Simulation summary

[DD-r2SCANH with spin-orbit coupling] Mg3RuI8 (P6_3mc, No. 186): lowest direct band-to-band transition energy minus band gap in DD-r2SCANH = 0.00 eV
[PBE0] Sr16Hf7GeO32 (P2/m), no spin: ΔEf = -3.17 eV atom⁻¹
[r²SCAN] NiCuSb2 (Pmma, No. 51), (0 1 1) slab, spin polarisation off: surface formation energy = 0.65 J/m^2
[the study of a defect (r2SCAN+rVV10, against HSE06's band edges)] Cu4Ga3BTe8 (C2, No. 5), H interstitial: defect formation enthalpy at mid-gap EF under the growth conditions most favourable to the defect = 1.76 eV